* orthorhombic Co₅Si (No. 65): optB88-vdW (remark: doubtful: it includes the strain energy of another functional's geometry) ΔHf -0.12 eV/atom
* tetragonal NbPtAl₂ (No. 123), uniaxial [001] strain of -1.5%: SevenNet-l3i5 (machine-learned potential) softest optical mode frequency at q = 0 (negative if unstable) 98.45 1/cm
* tetragonal Nb₄Si₃GeTe₄ (No. 121): rVV10 calculated band gap Eg 0.00 eV
* monoclinic Ag₂Al₂SeS₃ (No. 5): LDA ΔHf -0.77 eV/atom
* chalcopyrite AgInTe₂, external pressure of 0.5 GPa: r²SCAN calculated band gap Eg 0.58 eV; vs experimental value: AgInTe2 (chalcopyrite, I-42d) at ambient pressure: band gap 0.95 eV (thermal gap at 0 K)
* trigonal NbRuMo₄ (No. 156): r²SCAN density 10.21 g/cm³, mean NN distance 2.696 Å, lattice parameter a 4.432 Å, c-axis lattice parameter 5.523 Å, mean distance between the ruthenium site and the 8 closest atoms 2.739 Å
* antiperovskite Co₃MgC (No. 221): r²SCAN (remark: doubtful: the cell isn't fully relaxed) net spin moment 0.76 Bohr magnetons per atom
* hexagonal MgCo₅ (No. 189): PET-OMat-S (machine-learned potential) softest optical mode frequency at q = 0 (negative if unstable) 115.9 1/cm
* orthorhombic Sc₄As₃Te (No. 65): PET-MAD-S 1.6 (machine-learned potential) (remark: without LO-TO splitting) top zone-centre optical mode 276 1/cm
* antifluorite Li₂S (No. 225): WC calculated band gap Eg 3.20 eV
* monoclinic LaGaSe₂ (No. 4), external pressure of 4 GPa: PBEsol (remark: doubtful: the cells may differ in a second way, such as a distortion that only some of them made, so their differences needn't come from the stated change) softest optical mode frequency at q = 0 (negative if unstable) 20.60 1/cm
* B2 PdCu (Pm-3m): HISS density of electronic states g(E) within roughly 0.2 eV on either side of the Fermi level 0.164 states/eV per atom, avg. Fermi velocity vF 12.30 10⁵ m/s